CH3CH adsorbed on the (010) surface of ScSi with mixed Sc/Si termination (lattice parameters c < a < b); optB88-vdW//rev-vdW-DF2 (remark: the same calculation in rev-vdW-DF2 missed its lab check); E_f (vs. CH4(g), H2(g)): 1.88 eV
aqueous-phase Si–N bond scission by F⁻/NH4⁺ in the SiN_x model cluster Si(OH)3-N(SiH3)2, associative reaction path, 1 M etchant as a preformed complex, 3 added explicit waters; LC-ωPBE-D3(BJ)/SMD//B3LYP-D4 (remark: this method missed its lab check; ωB97M-V's Si-N barriers are far below those from measured etch rates); Gibbs energy of activation at 25 °C taken as the largest increase from the reactants or any preceding minimum: 60.3 kJ mol⁻¹; lg(k/s⁻¹) per bond from Eyring theory at 25 °C and c(preassociated etchant) = 1 mol/L: 2.2
Si3Ge (space group P-4m2) in which Bi replaces 6.25% of the Ge atoms (7.5×10²⁰ cm⁻³), ordered alloy supercell, periodic charge-neutral doping, pristine r2SCAN lattice constants, SOC not included; HSE06 on r2SCAN geometries (remark: not checked against measurements); M_rms·V_cell for dopant scattering of electrons (q = 0.57 Å⁻¹, states 0.21 eV from Ec): 52 eV Å³
the aqueous reaction SiF3(SiH3) + H2O2 → SiF3(OSiH3) + H2O, undissociated molecules at 1 mol/L in pure water, no explicit solvent; DLPNO-CCSD(T)/CBS//B3LYP-D4 plus ωB97M-V/SMD solvation (remark: checked against only a few measurements); free energy of reaction ΔGr (T = 25 °C): -548.0 kJ mol⁻¹
decomposition of adsorbed CH3C to adsorbed CH3 and adsorbed atomic carbon on Ni/Si-terminated NiSi(111); optB88-vdW//rev-vdW-DF2 (remark: the same calculation in rev-vdW-DF2 missed its lab check); activation energy from the adsorbed reactant: 2.17 eV
Si vacancy near the interface of SiO2 on Si(001) under 1.5% biaxial tension, Si side of interface 1, 7.6 Å in, site bound to 4 Si; r2SCAN (remark: one site in one model; one charge is only metastable; the defect moves or rebonds away from this site; the same calculation in HSE06 missed its lab check); -1/-2 trap level above the silicon valence band edge: 0.76 eV
ordered Si0.5Ge0.5 [F-43m], struck Si lattice atom, primary knock-on atom with 4 bonds to Ge, initial kinetic energy 22.6 eV, directed along [1 1 0.17], 28° from head-on with a bonded neighbor, aimed 0.5 Å wide of the Si atom 3.9 Å ahead, one 144-atom simulation at 0 K; r2SCAN molecular dynamics; instantaneous KE of the primary recoil (t = 415.27 fs): 0.05 eV; instantaneous KE of the primary recoil (t = 622.54 fs): 0.48 eV; instantaneous KE of the primary recoil (t = 931.57 fs): 0.20 eV
oxygen interstitial close to the SiO2/Si3N4 interface, amorphous Si3N4 layer, 2.9 Å away from interface 1, bonded to 2 silicon atom(s) when the charge is +1 and 2 when it is -2; HISS (remark: one site in one model; includes a wider rearrangement of the stack; the same calculation in HSE06 missed its lab check); ε(0/-2) − E_VBM, a-Si3N4: 3.58 eV